Simulation summary

| Crystal | Space group | System | Functional | Remark | Result |
|---|---|---|---|---|---|
| orthorhombic Ti4MnCo | No. 65 | - | DFT (PBEsol) | - | Debye characteristic temperature from elastic data 441.4 K |
| trigonal ZnPbSeTe | No. 156 | - | PBE0 | - | computed band gap E_g 1.75 eV |
| tetragonal UNiAs2 | No. 129 | - | DFT (PBEsol) | not the ground state | V/N 17.0 Å³ per atom |
| tetragonal UNi2P2 | No. 139 | uniaxial [110] strain of +2.25% | HISS | - | density of states N(E) averaged over approximately E_F ± 0.2 eV 0.280 states/eV per atom; spin polarization near E_F 32.48 %; maximum spin magnetic moment on a single atom 2.001 μB |
| C4H4O2 | P-1 | - | HSE06+D3 | - | computed band gap E_g 5.27 eV |
| orthorhombic SrMg2Pt | No. 63 | - | LAK | doubtful: the k-mesh, or the interpolation on it, may be too coarse | density of states N(E) averaged over approximately E_F ± 0.2 eV 0.558 states/eV per atom |
| cubic ordered RhCoHgAl0.75Ga0.25 | No. 215 | 6 GPa | DFT (PBEsol) | doubtful: the average over energy may be far from the value at the Fermi level itself, and can even change the other way | density of states N(E) averaged over approximately E_F ± 0.4 eV 0.837 states/eV per atom |
| trigonal InMnGaCl6 | No. 149 | ferromagnetic (10-10) planes stacked antiferromagnetically | vdW-DF-C09 | doubtful: it includes the strain energy of another functional's geometry | total energy relative to the ferromagnetically initialized calculation -2.53 meV per Mn atom |
| tetragonal KLaNb2O6 | No. 121 | - | LAK | - | density of states N(E) averaged over approximately E_F ± 0.2 eV 0.298 states/eV per atom |
| tetragonal Ti2FeCu9 | No. 123 | - | DFT (r2SCAN) | doubtful | net magnetic moment μ 0.50 μ_B/atom |
| cubic CSe2 | No. 205 | 6 GPa | DD-r2SCANH | - | computed direct band gap 2.869 eV |
| tetragonal BeCd3S4 | No. 121 | - | HSE03 | - | computed band gap E_g 2.51 eV |
| K2SnHfSe4 | Imma | - | hybrid DFT (HSE06) | - | computed band gap E_g 0.94 eV |
| orthorhombic K2AgCl | No. 63 | - | DFT (r2SCAN) | - | formation energy per atom -1.05 eV per atom |
| YCu3Al2 | Cmmm | - | BLYP | - | density of states N(E) averaged over approximately E_F ± 0.2 eV 0.395 states/eV per atom |
| trigonal ordered Mg0.5Hg0.5S | No. 156 | - | rMS-RPBEl | - | formation energy per atom -0.73 eV per atom |
| orthorhombic Ta2NbW5 | No. 65 | - | optPBE-vdW | - | density of states N(E) averaged over approximately E_F ± 0.4 eV 0.556 states/eV per atom |
| Cr3Ni5 | Cmmm | - | DFT (PBEsol) | doubtful | V/N 10.8 Å³ per atom |
| Mg2Cu3ZnS6 | P2/m | - | PET-OMAD-S (machine-learned potential) | without LO-TO splitting | highest phonon wavenumber at q = 0 (without LO–TO splitting) 341 1/cm |
| orthorhombic OsIn2 | No. 70 | - | DFT (r2SCAN) | without LO-TO splitting | highest phonon wavenumber at q = 0 (without LO–TO splitting) 228 1/cm |
| hexagonal Ba3RhC3N3 | No. 176 | uniaxial [11-20] strain of +1.6% | mBEEF | - | computed band gap E_g 0.59 eV |
| trigonal HfTiVS6 | No. 149 | - | r2SCAN+D3(BJ) | - | D_calc 4.420 g/cm^3; avg. NN distance r_NN 2.412 Å; cell length a 5.960 Å; lattice parameter c 5.735 Å; ⟨d⟩ from the Ti site to its 6 NNs 2.423 Å |
| diamond cubic Si | No. 227 | - | mBJ | - | median optical transition energy 4.420 eV |
| trigonal Cu2FeAlO4 | No. 164 | under biaxial strain of +3% in the (10-10) plane | DFT (PBEsol) | - | density of states N(E) averaged over approximately E_F ± 0.2 eV 0.344 states/eV per atom; spin polarization near E_F -99.33 %; maximum spin magnetic moment on a single atom 1.007 μB; mean in-plane stress σ_∥ (positive = tensile) 11.48 GPa |